Calculated properties

formula, space group, theory, remark, calculated band gap Eg [eV]
HoGaPO, P63/mmc, HSE, 4f levels left out, 2.07